Calculated properties

According to SevenNet-0 (machine-learned potential), ordered HfSn0.5Si0.5O4 (space group Pmmm, #47) has a bulk modulus of 223 GPa.